HSE06 run on B1 strontia finished: theoretical E_g = 4.77 eV; vs measured: band gap 5.8 eV
GW (G0W0 from r2SCAN) run on MgAl2Se4 (I-42m), -1.5% biaxial strain in the (001) plane finished: theoretical E_g = 3.80 eV
HSE12 run on ScPd2Ga (P4/mmm) finished: theoretical E_g = 0.00 eV
PBEsol run on magnesium telluride (P4_2/mnm), at 1.5 GPa finished: theoretical E_g = 2.46 eV; vs measured: MgTe (phase not stated) at ambient pressure: band gap 3.49 eV